Calculated properties

compound  space group  system  functional  relative change in volume per atom [%]
CaMgCu  #129  Au dopant on a Cu site (AuCu), doped with 12.5% gold  r²SCAN  0.477